First-principles data

1. Ti6ZnSn (No. 200), (111) facet: DFT (r2SCAN) work function 3.68 eV
2. ScTi2N2 (No. 71): DFT (r2SCAN) bulk modulus 181 GPa
3. Ta6Zn7 (No. 166), (11-20) facet: DFT (r2SCAN) work function 4.67 eV
4. Ga4PbSb2Te (No. 121), (110) facet: r²SCAN+rVV10 surface energy 0.58 J/m2
5. hafnium tin carbide MAX phase (No. 194): DFT (r2SCAN) formation energy -0.84 eV/atom
6. rhombohedral aluminium carbide, (0001) facet: the study of adsorption in HSE06 (starting from r²SCAN's structures) (remark: at this coverage) adsorption energy of H by HSE06 1.21 eV
7. Sc12Co6In (No. 204): DFT (r2SCAN) formation energy -0.22 eV/atom
8. HfMn (No. 227): DFT (r2SCAN) volume 17.6 Å³/atom
9. GeI2Cl (C2/m): G0W0 with spin-orbit coupling theoretical band gap 3.88 eV
10. TaCoIr (No. 194): DFT (r2SCAN) density 17.21 g/cm³, energy above competing phases 1 meV/atom, cohesive energy 7.04 eV/atom, states at Fermi level 0.58 per eV per atom
11. Pb3TiO6 (C2/m), (11-1) surface: r²SCAN+rVV10 semilocal ionisation energy 5.44 eV, semilocal electron affinity 4.19 eV
12. V2Cr2C3 (C2/m): DFT (PBEsol) net magnetic moment 0.00 μB/atom
13. HfTiN2 (R-3m), interstitial Mn: DFT (r2SCAN) volume that one added Mn atom takes up 17.3 Å³, change of the cell's net moment with one Mn atom added 0.00 μB
14. Sc2NiSi (Amm2): DFT (r2SCAN) surface energy of the lowest termination of the easiest face 1.33 J/m²
15. SrO (strontia) (No. 194): DFT (r2SCAN) net magnetic moment 0.00 μB/atom
16. Zn2AuAlS4 (I-42m): DFT (r2SCAN) net magnetic moment 0.00 μB/atom